crystal	case	theory	remark	transition level ε(+/−) measured down from the CBM [eV]
substitutional fluorine impurity (F_O) in low-density (5.24 g cm⁻³) amorphous InGaZnO4	O site with d(O–Ga) = 1.91 Å, d(O–Zn) = 1.95 Å, d(O–In) = 2.17 Å in the defect-free cell	HSE06 (relaxed in HSE06)	a learned potential made the glass; not checked against measurements; one site in one model	-0.06